Crystal, System, Method, Remark, Result
clean Ru(0001) surface, "reaction Ru(dmpd)2 → C14H21Ru* + H* (by C-H scission; Ru(dmpd)2 = bis(2,4-dimethylpentadienyl)ruthenium) at a full inhibitor layer of butanethiol (bound by BuSH → C4H9S* + ½ H2; 5.7 per nm²), less one molecule per cell,, 1.57 nm² cell", r²SCAN+rVV10, an unconfirmed saddle, reacting C–H bond distance at the saddle point 1.77 angstrom; reacting H–Ru bond distance at the saddle point 1.80 angstrom; reacting C–Ru bond distance at the saddle point 3.43 angstrom
gas-phase dissociative electron attachment e⁻ + Htriaz → CH3CHNNNHCH(CH3)2 + CH3⁻, "parent molecule: 1,3-diisopropyltriazene", r²SCAN-D4//ωB97X-D3(BJ), not checked against measurements, 0 K thermochemical threshold energy 2.72 eV